{"compound": "a-SiO2 surface, OH coverage 4.1 nm⁻²", "system": "etch step (*O)3Si(OH) + HF(g) + HF(g) → (*O)2SiF(OH) + *OH + HF(g) (HF breaking the Si-O back bond, with a second HF as the proton's relay), initial first coordination shell of one Si: four O neighbors at 1.60, 1.63, 1.64, 1.64 Å, in-plane cell area 1.45 nm²", "method": "transition-state theory on rev-vdW-DF2//r²SCAN+rVV10", "remark": "r2SCAN+rVV10 missed its lab check on barriers; one patch of a glass that a learned potential made; one site of one small amorphous model; the surface is metastable, as it has a lower form", "log10 of the rate constant of crossing the barrier in s⁻¹ (from the adsorbed state, 25 °C)": -7.8, "log10 of the rate constant of crossing the barrier in s⁻¹ (from the adsorbed state, 250 °C)": 0.7, "log10 of the rate constant of crossing the barrier in s⁻¹ (from the adsorbed state, 600 °C)": 5.2}